Calculated properties

Crystal	Space group	Case	Functional	d(Mg–O) to the closest O atom [Å]	Bond-stretching force constant k between Mg and its nearest O neighbor [eV/Å²]	Interatomic distance r_Mg–O (2nd nearest O) [Å]	Bond-stretching force constant between magnesium and its 2nd closest oxygen atom [eV/Å²]	3rd shortest Mg–O interatomic distance [Å]	Spring constant for stretching between magnesium and the 3rd closest oxygen atom [eV/Å²]
monoclinic HfO2	P21/c	interstitial Mg, charge +2	GGA-PBEsol	1.91	8.9	1.92	8.1	1.99	4.8